Simulation summary

Cu [Fm-3m, No. 225], substitutional Ag-Cl pair (both on Cu sites), 108-site supercell, pair separation 4.34 Å, lattice-site separation 4.37 Å, 2 common host neighbors by r2SCAN -> relaxation volume change ΔV_rel on pairing -0.1 Å^3, maximum host-atom displacement 0.11 Å, Bader charge on Ag -0.17 e, minimum Ag-Cu distance 2.57 Å, Ag off-site displacement 0.00 Å, Bader charge on Cl -0.61 e